Calculated properties

Compound; Method; Remark; Result
melt-quenched amorphous Si0.59N0.23C0.18 (2.785 g/cm3); r²SCAN+rVV10; a learned potential made the glass; "Young's modulus (Y) 210 GPa; mean bond distance 1.971 Å; E_form -0.244 eV/atom; mean normal stress (positive in compression) -3.4 GPa"
melt-quenched amorphous Sn0.8Zr0.14Zn0.06O1.94; r²SCAN; a learned potential made the glass; static relative permittivity 14.9
melt-quenched amorphous Hf0.9La0.1O1.95; r²SCAN+rVV10; a learned potential made the glass; "dens. 9.076 g cm⁻³; Young's modulus (Y) 138 GPa; average coordination number of the cations 6.45; mean bond distance 2.145 Å; E_form -3.74 eV/atom"
melt-quenched amorphous Si0.78B0.22OxNy (N/(N+O) = 0.43); r²SCAN+rVV10; a learned potential made the glass; "dens. 2.555 g cm⁻³; Young's modulus (Y) 134 GPa; average coordination number of the cations 3.77; mean bond distance 1.638 Å; E_form -1.98 eV/atom"